Calculated properties

crystal & space group & system & functional & remark & result \\
\hline
Ag1 Ti1 & Pmma & - & HSE06 hybrid DFT & - & lowest ω$_{opt}$(Γ) (< 0 if imaginary) 87.06 1/cm \\
Al1 Cu1 Ni2 & I4/mmm & -0.5% equibiaxial strain in (001) & PET-OMat-S (machine-learned potential) & - & lowest ω$_{opt}$(Γ) (< 0 if imaginary) 191.8 1/cm \\
Ag1 Ba1 Na1 S4 Sn1 & I$\bar{4}$ & 3 GPa & DFT (PBEsol) & - & lowest ω$_{opt}$(Γ) (< 0 if imaginary) 36.03 1/cm; average high-frequency dielectric constant 6.349; polarization-averaged long-wavelength refractive index 2.520; signed birefringence (n$_ε$ − n$_ω$) -0.163 \\
Al2 Ba1 Mg1 Pd2 & P$\bar{3}$m1 & - & DFT (PBEsol) & - & lowest ω$_{opt}$(Γ) (< 0 if imaginary) 41.89 1/cm \\
FePt & P4/nmm & - & r2SCAN meta-GGA & doubtful: it relaxed to a cell whose proportions differ from the given one's by over 8% & lowest ω$_{opt}$(Γ) (< 0 if imaginary) 80.88 1/cm \\
Al1 As4 B1 In2 & Amm2 & (001) biaxial strain, ε$_∥$ = +2.25%, ε$_⊥$ = 0 & N12 & - & lowest ω$_{opt}$(Γ) (< 0 if imaginary) 49.38 1/cm \\
CsK3Cl4 & Cmmm & - & HSE06 hybrid DFT & - & lowest ω$_{opt}$(Γ) (< 0 if imaginary) 47.48 1/cm \\
ordered In$_2$S$_{0.5}$Se$_{0.5}$ & C2/m & -1% equibiaxial strain in (001) & DFT (PBEsol) & - & lowest ω$_{opt}$(Γ) (< 0 if imaginary) 35.50 1/cm \\
Ag1 Lu1 Mg1 Pd1 & F$\bar{4}$3m & - & SevenNet-0 (machine-learned potential) & - & lowest ω$_{opt}$(Γ) (< 0 if imaginary) 67.46 1/cm \\
As3 O6 Tl1 Zn1 & R3 & - & HSE03 & - & lowest ω$_{opt}$(Γ) (< 0 if imaginary) 34.01 1/cm \\
Au3 V1 & Pm$\bar{3}$m & - & SevenNet-l3i5 (machine-learned potential) & - & lowest ω$_{opt}$(Γ) (< 0 if imaginary) 54.39 1/cm \\
RbScO2 & P63/mmc & +2% uniaxial strain along [1-100], other dimensions held & PET-OMAD-S (machine-learned potential) & - & lowest ω$_{opt}$(Γ) (< 0 if imaginary) 65.20 1/cm \\